Calculations on Rb$_{2}$MnSnS$_{4}$ (space group I$\bar{4}$2m, no. 121) with MACE-MPA-0 (machine-learned potential) yield an E$_{form}$ of -0.82 eV atom⁻¹.
Calculations on Y$_{2}$ScSi$_{6}$ (space group P6/mmm, no. 191) with TM yield an E$_{form}$ of -0.61 eV atom⁻¹.
Calculations on CuBSSe (space group I2$_{1}$2$_{1}$2$_{1}$, no. 24) with DFT (r2SCAN) yield an E$_{form}$ of -0.32 eV atom⁻¹.
With DFT (r2SCAN), we obtain for Pb3Ge2S3Se2 (space group R3m) an E$_{form}$ of -0.45 eV atom⁻¹.
With MACE-MPA-0 (machine-learned potential), we obtain for In$_{2}$Ga$_{3}$AlP$_{2}$As$_{4}$ (space group P1, no. 1) an E$_{form}$ of -0.34 eV atom⁻¹.
With DFT (r2SCAN), we obtain for ZnCd$_{2}$Al$_{3}$Bi$_{3}$Te$_{3}$ (space group Cm, no. 8) an E$_{form}$ of -0.28 eV atom⁻¹.
With hybrid DFT (HSE06), we obtain for CuSnP$_{2}$ (space group I$\bar{4}$2d, no. 122) an E$_{form}$ of 0.02 eV atom⁻¹.
Calculations on Sc$_{6}$YGaO$_{12}$ (space group R$\bar{3}$, no. 148) with rVV10 (remark: doubtful: it includes the strain energy of another functional's geometry) yield an E$_{form}$ of -3.51 eV atom⁻¹.
Calculations on Ti$_{3}$Nb$_{3}$Au$_{2}$ (space group R32, no. 155) with DFT-PBEsol yield an E$_{form}$ of -0.32 eV atom⁻¹.
With DFT (r2SCAN), we obtain for Au$_{3}$InSb$_{2}$ (space group I4/mmm, no. 139) an E$_{form}$ of -0.10 eV atom⁻¹.
Calculations on ScIn$_{2}$GaN$_{4}$ (space group R3m, no. 160) with DFT-PBEsol yield an E$_{form}$ of -0.47 eV atom⁻¹.
Calculations on Ti6ZnTe2 (space group P-62m) with AM05 yield an E$_{form}$ of -0.41 eV atom⁻¹.
Calculations on Sr$_{4}$BiAs (space group Cmcm, no. 63) with OFR2 yield an E$_{form}$ of -0.88 eV atom⁻¹.
Calculations on Sc$_{2}$TiInO (space group P4/mmm, no. 123) with DFT-PBEsol yield an E$_{form}$ of -1.45 eV atom⁻¹.
Calculations on CuZn$_{2}$AlS$_{4}$ (space group I$\bar{4}$2m, no. 121) with optB88-vdW yield an E$_{form}$ of -1.01 eV atom⁻¹.
Calculations on HIrSSe (space group R3m) with DFT (r2SCAN) yield an E$_{form}$ of -0.34 eV atom⁻¹.